crystal; space group; functional; estimated EC − E_5d(Ce³⁺) [eV]
LuCuO2; R-3m; PBEsol, at the ground state's structure; 0.30